DFT results

Formula  Case  Theory  Remark  Adsorption energy, negative when adsorption is favourable [eV]
tBuCOOH adsorbed on amorphous SiO2 with 4.1 Si-CH3 per nm²  intact molecule, surface coverage 0.69 nm^-2  RPBE-D3//r2SCAN+rVV10  not checked against measurements; one small patch, and a learned potential made the glass; at best metastable, as a reacted form is lower in r2SCAN+rVV10  -0.55